Simulation summary

Ba₄ZnBi₅ intermetallic (C2/m)
functional: DFT (r2SCAN)
Debye temperature from elastic constants: 145.0 K

SrCaF2 (R-3m)
functional: hybrid DFT (HSE06)
lowest Γ-point phonon frequency excluding acoustic modes (imaginary reported as negative): 115.3 1/cm

rubidium palladium hydride Rb₂PdH₆ (Fm-3m)
functional: DFT (PBEsol)
formation energy: -0.28 eV atom⁻¹

barium indium oxide Ba₃In₂O₆ (I4/mmm), +1.5% shear, axes [110] and [001]
functional: DFT (PBEsol)
E(ε) − E(0): 0.463 meV/atom
tangential stress: 0.580 GPa